Q: What does r²SCAN give for orthorhombic K2HfHF5 in Amm2?
A: The average distance from F to the nearest atom is 2.127 Å.

Task: estimate the r²SCAN result for a thin film exposing the (110) face of PdCu4Zn5 (about 8 Å thick) (remark: doubtful).
Answer: N(E) within ~0.2 eV of EF 0.396 states/eV per atom

Task: estimate the PET-OMat-S (machine-learned potential) result for Ca4CuNi3Si8 in C2/m.
Answer: K0 78 GPa

Q: What does vdW-DF2 give for a neutral Al-on-Fe antisite in FeCo3Al2 in P4/mmm (24-atom cell)?
A: The N(E) within ~0.4 eV of EF is 0.503 states/eV per atom, the spin polarization ratio near the Fermi energy is -3.30 %, the net spin magnetisation per cell is 15.31 μB and the maximum spin magnetic moment on a single atom is 2.734 μB.

Task: estimate the GGA-PBEsol result for NbCo3Ni3Al in Amm2.
Answer: lattice parameter a 4.095 Å, lattice parameter b 5.040 Å and c 8.813 Å

Q: What does r²SCAN give for In4PAs3 in R-3m?
A: The heat of formation is -0.14 eV per atom.

Q: What does GGA-PBEsol give for Al substituting for In in monoclinic InGa3As2Sb2 in C2 (1 in 4)?
A: The energy of substitution is -0.27 eV.

Task: estimate the r²SCAN result for the (100) surface of Hg5Se2Te3 in I-4m2 (4.5 Å film).
Answer: E_vac − E_CBM 4.03 eV